{"compound": "TiV4W", "space_group": "C2/m", "method": "r2SCAN meta-GGA", "E_form [eV/atom]": -0.02}
{"compound": "rhodium diarsenide", "space_group": "P2_1/c, no. 14", "method": "r2SCAN meta-GGA", "E_form [eV/atom]": -0.57}
{"compound": "KHo(CO3)2", "space_group": "C2/c, no. 15", "method": "r2SCAN meta-GGA", "atomic volume [Å3/atom]": 12.8}
{"compound": "La2OSe2", "space_group": "P21/c", "system": "(100) surface", "method": "G0W0 from r2SCAN, with the vacuum from r2SCAN", "remark": "about 0.5 eV more on a face of like energy; a learned potential puts a cut that couldn't be used 0.08 J/m² lower", "quasiparticle ionisation energy (IE) from G_0W_0 [eV]": 5.84, "G0W0 electron affinity [eV]": 2.23}